Within harmonic transition-state theory on optB88-vdW//rev-vdW-DF2, the reaction NH3* → NH2* + H* on Rh(211) precovered with 2.8 CH2CHCH2 per nm² (1.07 nm² cell) (remark: the same calculation in rev-vdW-DF2 missed its lab check on clean surfaces' barriers) is found to have a log10 of the forward rate constant in s⁻¹ at 200 °C of 1.2, a log10 of the forward rate constant in s⁻¹ at 300 °C of 3.3, a log10 of the forward rate constant in s⁻¹ at 400 °C of 4.7, a log10(k<sub>rev</sub>/s⁻¹) at 300 °C, per site at unit coverages of 2.6 and a base-10 logarithm of the reaction probability per incident gas molecule at 300 °C, if not blocked by the layer of -5.3.